interstitial O in amorphous In-Ga-Zn oxide (In:Ga:Zn = 2:3:1) (at a site where it rests at charge 0 as a peroxide ion, with O bonded to Ga at 1.89 Å, In at 2.37 Å, and O bonded to Ga at 1.94 Å, In at 2.20 Å, Fermi level at the conduction band minimum, against ½O2) was studied in r2SCAN meta-GGA (remark: a learned potential made the glass; not checked against measurements, and a related check on crystals missed; a single hole may be bound too weakly; one site in one model), where its energy required to form the defect in charge state -1 equals 0.34 eV.